formula; space group; case; functional; net magnetization [μB/atom]
CrLiSe2 (11-20); R-3m, #166; 7.3 Å thick film; PBEsol+U+SOC; 0.75